Crystal	Space group	Case	Theory	Result
BiInSe3	R3m	-	r2SCAN+rVV10	static permittivity that screens a point charge 33.8
trigonal Pb2MgCdTe2O12	#147	-	r2SCAN+rVV10	net magnetic moment 0.00 μB/atom
cubic GdHO	#216	-	HSE06	computed band gap 4.69 eV
Mg2Hg7Se2S7	Imm2	-	r²SCAN	electronic permittivity by r2SCAN 8.14
BaSrAlTaO6	P63/mmc	(10-11) surface	r²SCAN	surface energy 1.56 J/m2
RuTaO4	Cmmm	-	r²SCAN	shear modulus 84 GPa; Young's modulus 226 GPa
triclinic ZnNi9O10	#2	(10-3) facet	r2SCAN+U	surface energy 1.10 J/m2
MgZr4	I4/m	-	r²SCAN	volume 22.9 Å³/atom